We ran PET-OMAD-S+D3(BJ) (machine-learned potential) on Li4SrAs2 (R-3m, rhombohedral) (remark: without LO-TO splitting) and found that its ω_max(Γ) is 459 cm⁻¹. When Sn3Pt2S10 (C2/m, monoclinic) is calculated with rVV10 (remark: without LO-TO splitting), the ω_max(Γ) is 327 cm⁻¹.